DFT results

Task: estimate the DFT-r2SCAN result for orthorhombic CoPt2(001) (space group Cmcm) (5.7 Å film) (remark: doubtful: it includes the strain energy of another functional's geometry).
Answer: specific surface energy 2.15 J/m²